Task: estimate the DD-r2SCAN result for Ga on In's site in bixbyite In2O3 (Ia-3) (on the In site with 6 O neighbours at a mean 2.18 Å, net spin 1 μB at charge +1 and 0 μB at charge 0) (remark: from an extrapolated curve; such values missed their lab check).
Answer: relaxation energy (charge +1, from the geometry of charge 0) 0.95 eV and Huang Rhys factor (charge +1, from the geometry of charge 0) 30

Task: estimate the CCSD(T)//ωB97X-D3(BJ) result for electron-impact ion-pair formation from gas-phase MoCl$_2$I giving MoClI⁺ and Cl⁻ (remark: not checked against measurements).
Answer: thermochemical threshold energy at 0 K 8.69 eV

Q: What does transition-state theory on HSE06-D3(BJ)//r2SCAN+rVV10 give for MoO2Cl2 adsorbed on a full inhibitor layer of acetic acid (bound by AcOH + OH* → C2H3O2* + H2O; 0.7 per nm²) on methylated a-SiO$_2$ representing SiOCH, with surface densities of 2.8 nm⁻² for Si-CH$_3$ and 1.4 nm⁻² for OH (1.45 nm² cell, gas at 10 Pa) (remark: not checked against measurements; one patch of a glass that a learned potential made; the slab may have a lower form; with estimated vibrations)?
A: The log10 of the equilibrium fractional coverage by the intact molecule, ignoring reactions (400 °C) is -8.5.

Task: estimate the r2SCAN+rVV10 result for SiMe2(NMe2)2 adsorbed on bare θ-TaN(0001), ending in Ta (coverage 1.12 per nm², intact) (remark: this method missed its lab check; the surface is metastable, as it has a lower form; at best metastable, as a reacted form is lower in r2SCAN+rVV10).
Answer: adsorption energy (negative if bound) -2.05 eV

Q: What does DD-PBE0 on r2SCAN geometries give for an extra Cu atom in amorphous SiOₓ with x = 1.75 (charge +2, Fermi level at mid-gap, mean over cells' lowest sites) (remark: not checked against measurements; the glass is a bond-switching model; charge or spin leaves the guest in some cells)?
A: The solution energy (against a free Cu atom) is 2.57 eV.

Task: estimate the transition-state theory on HSE06-D3(BJ)//r2SCAN+rVV10 result for the etch step (*Si)3SiH + NH3(g) → (*Si)2SiH(NH2) + *SiH (NH3 breaking the Si-Si back bond) on Si(111) with one H bonded to every outermost Si atom (1.15 nm² cell) (remark: r2SCAN+rVV10 missed its lab check on barriers).
Answer: log10 of the rate of crossing the barrier in s⁻¹ (from the gas at 1 Torr, per free site, 25 °C) -25.4, log10 of the rate of crossing the barrier in s⁻¹ (from the gas at 1 Torr, per free site, 250 °C) -13.5, log10 of the rate of crossing the barrier in s⁻¹ (from the gas at 1 Torr, per free site, 600 °C) -7.0 and log10 of the rate constant of crossing the barrier in s⁻¹ (from the adsorbed state, 25 °C) -18.6

Q: What does HISS give for the H–O complex ($\mathrm{H_{i}}$–$\mathrm{O_{i}}$) in beta-N$_4$Si$_3$ (#176) (net spin 1 μB at charge 0 and 0 μB at charge -1, in a metastable form at charge 0) (remark: one charge is never the lowest (negative U); such barriers missed their lab check, and real ones can be far lower)?
A: The Marcus capture barrier (electron capture at charge 0) is 2.11 eV and the Marcus capture barrier (hole capture at charge -1) is 0.00 eV.

Q: What does r2SCAN+rVV10 give for (110)-oriented rutile SnO$_2$ with a bare surface (1.29 nm² cell) (remark: sensitive to the slab's thickness)?
A: The highest occupied level of the slab (relative to vacuum) is -7.84 eV and the lowest unoccupied level of the slab (relative to vacuum) is -6.40 eV.

Task: estimate the ωB97M-V//PBE0-D3(BJ) result for the gas-phase reaction Ru(cymene)(tmm) → Ru(cymene) + tmm (cymene: p-cymene, tmm: trimethylenemethane) (remark: not checked against measurements; unsure, as CCSD(T) disagrees; a species has a lower, rearranged form).
Answer: reaction enthalpy at 298 K 485.8 kJ/mol

Task: estimate the ωB97X-D3(BJ) result for the transition state for the gas-phase ligand-exchange reaction MoOCl$_4$ + Si$_2$H$_6$ → MoH(O)Cl$_3$ + SiH$_3$SiH$_2$Cl (singlet path).
Answer: Mo-Cl distance (breaking bond) 2.57 Å, Mo-Cl Mayer bond order (breaking bond) 0.58, Si-H distance (breaking bond) 1.64 Å, Si-H Mayer bond order (breaking bond) 0.40, Mo-H distance (forming bond) 1.78 Å and Mo-H Mayer bond order (forming bond) 0.48

Q: What does HSE06 (partly with r2SCAN force constants) + T-matrix and Boltzmann transport give for substitutional Sn on the Zn site ($\mathrm{Sn_{Zn}}$) in GaInO$_4$Zn (#160) (ordered model, charge +2, no free-carrier scattering, averaged over directions) (remark: the same calculation in r2SCAN missed its lab check on dopants that give free carriers; the defect's scattering is probably a little low; the real, disordered material conducts heat much less well)?
A: The threshold defect concentration (lowering the lattice thermal conductivity at 300 K by 10%) is 6.9e+19 cm⁻³.

Task: estimate the r2SCAN+rVV10 result for the band of the O-H stretch of hydrogen-bonded OH2 bonded to Ga (the 5th highest in wavenumber of 5 such; one mode per cell) on GaN(0001) with 0.75 ML OH and 0.25 ML H$_2$O on the top-layer Ga atoms (1.0 nm² cell) (remark: the slab has an unscreened polarization field).
Answer: mean length of the stretching bonds 1.026 Å, Cartesian force constant between the bond's two atoms (along the bond) 25.8 eV/Å² and hydrogen-bond length from H to O 1.61 Å